compound, case, theory, remark, result
amorphous-phase InGaZnO4, "In atom (bonded to 5 O; to 6 O without the defect; 2.32 Å from the defect) at an O vacancy (charge +2; the missing O was bonded to 3 In and 1 Ga; nearest metals Ga at 2.2 Å, In at 2.2 Å, In at 2.3 Å, In at 2.6 Å and Ga at 3.4 Å)", r²SCAN, "such values missed their lab check, which had only other elements; a learned potential made the glass", quadrupole coupling C_Q of ¹¹⁵In -194 MHz; field-gradient asymmetry η 0.84
"amorphous mixed oxide of indium, gallium and zinc in the atomic proportions 3:1:2", "In atom (bonded to 5 O; 3.07 Å from the defect) at interstitial H (charge +1; as a hydroxyl; nearest metals Zn at 2.5 Å, In at 2.7 Å, Ga at 2.8 Å, Ga at 3.0 Å and In at 3.1 Å)", HSE06 on r2SCAN geometries, "such values missed their lab check, which had only other elements; a learned potential made the glass; the structure isn't a minimum in HSE06", quadrupole coupling C_Q of ¹¹⁵In 257 MHz
"amorphous mixed oxide of indium, gallium and zinc in the atomic proportions 2:1:1", "In atom (bonded to 6 O; 3.14 Å from the defect) at interstitial H (charge -1; as H on metal; nearest metals Ga at 1.9 Å, In at 2.0 Å, Zn at 2.5 Å, In at 3.0 Å and In at 3.1 Å)", HSE06 on r2SCAN geometries, "such values missed their lab check, which had only other elements; a learned potential made the glass; usually not the lowest form at this charge", quadrupole coupling C_Q of ¹¹⁵In -108 MHz
amorphous indium-gallium oxide (3:1 In:Ga), "In atom (bonded to 5 O and 1 H; to 6 O without the defect; 2.27 Å from the defect) at interstitial H (charge -1; as H on metal; nearest metals Ga at 1.5 Å, In at 2.3 Å, In at 2.5 Å, In at 3.3 Å and Ga at 3.4 Å)", LAK on r2SCAN geometries, "such values missed their lab check, which had only other elements; a learned potential made the glass; usually not the lowest form at this charge; includes a lasting rearrangement of the glass", quadrupole coupling C_Q of ¹¹⁵In 269 MHz
"amorphous mixed oxide of indium, gallium and zinc in the atomic proportions 4:2:3", "In atom (bonded to 5 O at 2.07 to 2.27 Å), defect-free, melt-quenched sample 4", LAK on r2SCAN geometries, "such values missed their lab check, which had only other elements; a learned potential made the glass", quadrupole coupling C_Q of ¹¹⁵In 201 MHz
amorphous In2O3, "In atom (bonded to 5 O; 3.65 Å from the defect) at an O vacancy holding one H (charge +1; as H on metal; the missing O was bonded to 3 In; nearest metals In at 2.3 Å, In at 2.7 Å, In at 2.8 Å, In at 2.8 Å and In at 3.6 Å)", LAK on r2SCAN geometries, "such values missed their lab check, which had only other elements; a learned potential made the glass", quadrupole coupling C_Q of ¹¹⁵In 183 MHz
amorphous indium-zinc oxide (1:1 In:Zn), "In atom (bonded to 5 O; to 4 O without the defect; 2.88 Å from the defect) at interstitial H (charge -1; as a hydroxyl; nearest metals In at 2.6 Å, Zn at 2.6 Å, In at 2.6 Å, Zn at 2.7 Å and In at 2.9 Å)", HSE06 on r2SCAN geometries, "such values missed their lab check, which had only other elements; a learned potential made the glass; it may ionize in a larger cell; metals trap two of the electrons, and in HSE06 such forms are almost never as stable as charge +1", quadrupole coupling C_Q of ¹¹⁵In 285 MHz
"amorphous mixed oxide of indium, gallium and zinc in the atomic proportions 5:1:3", "In atom (bonded to 6 O; 2.74 Å from the defect) at interstitial H (charge -1; as a hydroxyl; nearest metals Zn at 2.3 Å, Zn at 2.6 Å, Zn at 2.6 Å, In at 2.7 Å and Ga at 3.0 Å)", r²SCAN, "such values missed their lab check, which had only other elements; a learned potential made the glass; it may ionize in a larger cell; metals trap two of the electrons, and in HSE06 such forms are almost never as stable as charge +1", quadrupole coupling C_Q of ¹¹⁵In -50 MHz; field-gradient asymmetry η 0.29
amorphous In-Ga-Zn oxide (In:Ga:Zn = 10:1:1), "In atom (neighbours O at 2.12, 2.13, 2.15, 2.18, 2.29 and 2.31 Å; nearest metal In at 3.11 Å; 2.67 Å from the defect) at interstitial H (charge +1; as a hydroxyl; nearest metals In at 2.6 Å, In at 2.7 Å, In at 2.8 Å, Ga at 3.0 Å and In at 3.2 Å)", LAK on r2SCAN geometries, "such values missed their lab check, which had only other elements; a learned potential made the glass", quadrupole coupling C_Q of ¹¹⁵In -72 MHz; field-gradient asymmetry η 0.72